1. PtS₂ (platinum disulphide), 2D sheet, constrained to the PtSe₂ lattice: DFT-HSE06 electron affinity 4.6 eV
2. ordered Ge₀.₂₅Sn₀.₇₅O, 2D sheet: DFT-r2SCAN electron affinity 2.6 eV
3. CdBr₂ (cadmium dibromide), 2D sheet: DFT-r2SCAN electron affinity 3.7 eV
4. W₂MoS₃Se₃, 2D sheet: HSE06@PBE (remark: doubtful) electron affinity 3.1 eV